Computed values

RPBE gives TiWO₅ in #38 (-1.2% isotropic strain within the (001) plane) a density of states within about 0.2 eV of the Fermi energy of 0.081 states/eV per atom.